First-principles data

We ran SevenNet-0 (machine-learned potential) on Sb2POCl [P4/nmm] and found that its ΔH_f is -0.67 eV/atom.